DFT results

Task: estimate the HSE06 on r2SCAN geometries result for an O atom (bonded to 1 In, 1 Ga and 2 Zn; 3.77 Å from the defect) at an O vacancy (charge 0; the missing O was bonded to 3 In and 1 Zn; nearest metals In at 1.7 Å, Zn at 2.0 Å, In at 2.5 Å, In at 2.9 Å and In at 2.9 Å) in amorphous InGaZnO4 of low density (5.53 g/cm³) (remark: such values missed their lab check; a learned potential made the glass).
Answer: nuclear quadrupole coupling constant C_Q of ¹⁷O 2.38 MHz